Simulation summary

orthorhombic PbCsBr$_{3}$, -2.4% uniaxial strain along [010]; rSCAN; 50th-percentile optical transition energy: 6.372 eV
trigonal Zn$_{2}$BaAs$_{2}$ (P$\bar{3}$m1), +2% biaxial strain in the (0001) plane; revTPSS; 50th-percentile optical transition energy: 2.980 eV; E$_{strain}$: 4.910 meV per atom; mean biaxial stress (tension positive): 2.065 GPa
monoclinic RuO$_{4}$ (C2/c), +1.5% uniaxial strain along [100]; rev-vdW-DF2; 50th-percentile optical transition energy: 4.324 eV; E$_{strain}$: 0.019 meV per atom; σ$_{uniaxial}$ (tensile > 0): 0.302 GPa
orthorhombic InAgTe$_{2}$ (Pmc2$_{1}$); evGW0@r²SCAN; 50th-percentile optical transition energy: 4.040 eV
RbKCdO2 (I4mm), +3% biaxial strain in the (001) plane; HSE06+BSE; 50th-percentile optical transition energy: 5.804 eV
monoclinic Hf$_{2}$TeOH$_{2}$Br$_{2}$ (Pm); MGGAC; 50th-percentile optical transition energy: 6.149 eV
tetragonal LiAgBa$_{2}$Te$_{2}$F$_{2}$ (P$\bar{4}$m2); r2SCAN; 50th-percentile optical transition energy: 5.327 eV
SnSe (I4/mmm), on the lattice of PbSe; rev-vdW-DF2; 50th-percentile optical transition energy: 2.093 eV
trigonal MgPbSrH$_{6}$ (P3m1), +3.6% shear strain between [0001] and [1-100]; TM; 50th-percentile optical transition energy: 4.484 eV
orthorhombic Al$_{3}$InAs$_{3}$P (Amm2); HSE06+BSE; 50th-percentile optical transition energy: 4.300 eV
trigonal PtZr$_{2}$S$_{6}$ (P$\bar{3}$1m), +2% biaxial strain in the (0001) plane; mBJ; 50th-percentile optical transition energy: 4.250 eV
rhombohedral Bi$_{2}$RuKO$_{6}$ (R3); GAM (remark: doubtful: so small a gap may close between the k-points); 50th-percentile optical transition energy: 3.094 eV
cubic IrRb$_{3}$H$_{6}$ (Fm$\bar{3}$m), at 3 GPa; AK13; 50th-percentile optical transition energy: 10.13 eV
trigonal Al$_{6}$In$_{2}$Sb$_{5}$As$_{3}$ (P3m1); r²SCAN+rVV10; 50th-percentile optical transition energy: 3.998 eV
orthorhombic Cd$_{3}$GeS$_{3}$Te (Amm2); revTPSS; 50th-percentile optical transition energy: 4.129 eV
monoclinic GaCdSiN$_{3}$ (Cc), on the lattice of ZnGaSiN3; HSE06+BSE; 50th-percentile optical transition energy: 8.410 eV
rhombohedral BiMg$_{2}$SbO$_{6}$ (R$\bar{3}$); MS2; 50th-percentile optical transition energy: 6.732 eV
orthorhombic Zn$_{3}$MgSe$_{2}$Te$_{2}$ (Cmm2); HSE06+BSE; 50th-percentile optical transition energy: 4.811 eV
trigonal AlCsSe$_{2}$O$_{8}$ (P$\bar{3}$m1), at 8 GPa; PBEsol; 50th-percentile optical transition energy: 10.75 eV
tetragonal TlLi$_{2}$AsS$_{4}$ (I$\bar{4}$2m); HSE06+BSE; 50th-percentile optical transition energy: 5.478 eV
ScPbIO6 (P312); LDA; 50th-percentile optical transition energy: 6.980 eV
orthorhombic CSe$_{2}$ (Cmce); LDA; 50th-percentile optical transition energy: 3.244 eV
CsRb2Au3Sb2 (R-3m), on the lattice of CsK2Au3Sb2; OFR2; 50th-percentile optical transition energy: 2.972 eV
monoclinic BaGe$_{2}$O$_{3}$ (C2/c), at 2 GPa; PBEsol; 50th-percentile optical transition energy: 5.282 eV
monoclinic CdCs$_{2}$PH (P2$_{1}$/m); PBEsol; 50th-percentile optical transition energy: 3.628 eV
rhombohedral PtRaCl$_{6}$ (R$\bar{3}$m), +0.75% biaxial strain in the (0001) plane; SG4; 50th-percentile optical transition energy: 5.998 eV; E$_{strain}$: 0.036 meV per atom; mean biaxial stress (tension positive): 0.141 GPa
tetragonal Au$_{2}$MgF$_{8}$ (I422); HSE06; 50th-percentile optical transition energy: 10.65 eV
tetragonal Sr$_{2}$Ca$_{2}$AsBiO (I4mm); PBEsol; 50th-percentile optical transition energy: 3.432 eV
MgTe (Fm-3m), +1% uniaxial strain along [001]; HSE06+BSE; 50th-percentile optical transition energy: 4.251 eV
stannite SnZnAg$_{2}$S$_{4}$; PBEsol; 50th-percentile optical transition energy: 3.734 eV
cubic CoTaSi (F$\bar{4}$3m); LDA; 50th-percentile optical transition energy: 3.159 eV
Al2GeS (I-42d), at 6 GPa; HSE06+BSE; 50th-percentile optical transition energy: 4.251 eV